DFT results

compound, symmetry, system, theory, result
A15 AuTa3, -, "Sb on the Au site, 1-in-16 replacement", SOGGA11, density of states within about 0.4 eV of the Fermi level 1.059 states/eV per atom
Ni3Pd2PtFe4, "P4mm, tetragonal", -, MS-B86bl, density of states within about 0.4 eV of the Fermi level 0.835 states/eV per atom; spin polarisation near the Fermi level -50.28 %; largest spin moment on one atom 3.016 μB
GaZn7La2, "P-4m2, tetragonal", "neutral Zn monovacancy (site 2 of 5), periodic cell with 30 atoms", HSE, density of states within about 0.4 eV of the Fermi level 0.475 states/eV per atom
TiTaC, P3m1, -, r²SCAN+rVV10, density of states within about 0.4 eV of the Fermi level 0.701 states/eV per atom